Calculated properties

We ran HSE06 on r²SCAN+rVV10 geometries on rock-salt-structured MgO with Mg-site Be substitution (2 in 16 f.u.) (single SQS, relaxed to zero stress) (remark: not checked against measurements) and found that its formation energy from 0.875 MgO (rock salt) + 0.125 BeO (wurtzite) is 183.0 meV per formula unit.